DFT results

According to r²SCAN, SrNiIn6 (space group P4/mmm) has an interband ε_2 at 0.5 eV of 66, an interband ε_2 at 0.75 eV of 37, an interband ε_2 at 1 eV of 26, an interband ε_2 at 1.25 eV of 23, an interband ε_2 at 1.5 eV of 23 and an interband ε_2 at 2 eV of 28.
According to r²SCAN, Zr3Rh2PdIn2Al (space group No. 38) has an interband ε_2 at 3 eV of 15 and an interband ε_2 at 5 eV of 10.
At the r²SCAN level, ScMg2Rh5P2 (space group No. 127) shows an interband ε_2 at 3 eV of 13 and an interband ε_2 at 5 eV of 8.2.
According to r²SCAN, TiNiRuZn (space group No. 47) has an interband ε_2 at 3 eV of 23 and an interband ε_2 at 5 eV of 8.4.